Calculations on Ca2Pd3In (space group R-3m) with HSE06 hybrid DFT yield a theoretical electronic band gap of 0.0 eV.
Calculations on Zn2Cl3Br (space group Pmm2) with r2SCAN+D3(BJ) (remark: without LO-TO splitting) yield a highest optical phonon frequency at Γ of 303 cm^-1.